| Formula | Symmetry | Method | Remark | Energy of mixing ΔE_mix (reference states: GaAlB₂P₄ and GaAlB₂As₄, both in space group Pm) [meV per atom] |
|---|---|---|---|---|
| ordered Ga₀.₅Al₀.₅BAsP | Pm, #6 | SCAN | doubtful: it includes the strain energy of another functional's geometry | 10.36 |